| Formula | Symmetry | Case | Functional | Result |
|---|---|---|---|---|
| tetragonal Ti2ZrN3 | I4/mmm, No. 139 | - | r2SCAN | density 6.019 g/cm³; mean distance to the nearest neighbour 2.101 Å; lattice constant a 3.101 Å; lattice constant c 13.14 Å; mean distance from the Zr site to its 6 nearest neighbours 2.204 Å |
| monoclinic Rb2Li2PtO4 | C2/m, No. 12 | in the unit cell of K2Li2PtO4 | HSE06 | calculated smallest direct gap 3.198 eV |
| La3AlO | P4/mmm | - | PBEsol | formation energy -1.27 eV/atom |
| rhombohedral KScTe2 | R-3m, No. 166 | - | SevenNet-0+D3(BJ) (machine-learned potential) | formation energy -1.30 eV/atom |
| orthorhombic SnHg2Cd2S5 | Imm2, No. 44 | - | LDA | electron effective mass 0.15 m_e |
| hexagonal NiGaO3 | P63/mmc, No. 194 | +0.5% (11-20) biaxial strain | HSE06 | magnetic moment 0.20 μB/atom |
| orthorhombic zinc diarsenide (ZnAs2) | Pna21, No. 33 | in the unit cell of ZnP2 | PBEsol | lowest optical phonon at the zone centre (negative if imaginary) 29.68 cm⁻¹ |
| hexagonal Sc2Sn | P63/mmc, No. 194 | - | r2SCAN+rVV10 | volume 22.5 Å³/atom |
| hexagonal Lu2TeSeH2 | P-6m2, No. 187 | - | MS2 | calculated smallest direct gap 1.782 eV |
| monoclinic TaMnS4 | P2/m, No. 10 | - | r2SCAN+rVV10 | magnetic moment 0.64 μB/atom |
| tetragonal Mn5SbTe2 | I4/mmm, No. 139 | - | LDA | density of states within about 0.2 eV of the Fermi level 0.680 states/eV per atom; spin polarisation near the Fermi level -30.91 %; largest spin moment on one atom 2.190 μB |
| tetragonal Ba2IrO4 | I4/mmm, No. 139 | -1% uniaxial deformation along [110] | r2SCAN | lowest optical phonon at the zone centre (negative if imaginary) 94.10 cm⁻¹ |
| orthorhombic Sc2Ni2Sn | Cmmm, No. 65 | - | PBEsol | lowest optical phonon at the zone centre (negative if imaginary) 99.67 cm⁻¹ |
| orthorhombic RbLiH2I4 | I222, No. 23 | - | r2SCAN | density 3.590 g/cm³; mean distance to the nearest neighbour 2.266 Å; lattice constant a 6.746 Å; lattice constant b 8.758 Å; lattice constant c 9.427 Å; mean distance from the Li site to its 4 nearest neighbours 2.820 Å |
| Pd5Ge | C2/m | on the lattice of Cu5Ge | PBEsol | density of states within about 0.2 eV of the Fermi level 0.650 states/eV per atom |
| tetragonal Fe6AlGaSi4 | I4/mmm, No. 139 | - | PET-OMat-S (machine-learned potential) | transverse speed of sound in a polycrystal 4.128 km/s; elastic Debye temperature 616.1 K |